Calculated properties

[r2SCAN meta-GGA] khatyrkite (CuAl2), Ag_Cu, 1 in 8: unit cell dimension a = 6.032 Å, cell length c = 4.866 Å, ⟨d⟩ from the doped site to its 10 NNs = 2.618 Å, relative change in volume per atom = 2.564 %